First-principles data

Calculations on Co3NiTe8 (R-3) with PET-OMat-S (machine-learned potential) yield a formation enthalpy of -0.18 eV atom⁻¹.

Calculations on ScIrGa2 (Cmcm) with r²SCAN+D3(BJ)-ATM yield a formation enthalpy of -0.81 eV atom⁻¹.

Calculations on ordered BaCaSi0.5Ge0.5O4 (Pm) with LDA (remark: doubtful: it includes the strain energy of another functional's geometry) yield a formation enthalpy of -3.01 eV atom⁻¹.

With r²SCAN+D3(BJ)-ATM, we obtain for Ba2Zn2Sb2O (P63/mmc) a formation enthalpy of -1.34 eV atom⁻¹.

Calculations on ScGaAu2O6 (P2/m) with rMS-RPBEl (remark: doubtful: it includes the strain energy of another functional's geometry) yield a formation enthalpy of -1.20 eV atom⁻¹.

Calculations on ScBiSbInO6 (R3) with PBEsol yield a formation enthalpy of -1.91 eV atom⁻¹.

Calculations on ordered Ta0.5Nb0.5Co5 (C2/m) with r²SCAN+rVV10 yield a formation enthalpy of -0.01 eV atom⁻¹.

Calculations on AlInGa2O4F4 (Amm2) with r2SCAN yield a formation enthalpy of -2.53 eV atom⁻¹.

Calculations on SrZnNBr (R-3m) with WC (remark: doubtful: it includes the strain energy of another functional's geometry) yield a formation enthalpy of -0.77 eV atom⁻¹.

With r2SCAN, we obtain for wurtzite-derived Mg2PN3 a formation enthalpy of -1.12 eV atom⁻¹.

Calculations on Zr2N (P-3m1) with RPA@r²SCAN (remark: doubtful: it includes the strain energy of another functional's geometry) yield a formation enthalpy of -1.27 eV atom⁻¹.

Calculations on manganese copper nitride (Mn3CuN) (P-4m2) with PBEsol yield a formation enthalpy of -0.22 eV atom⁻¹.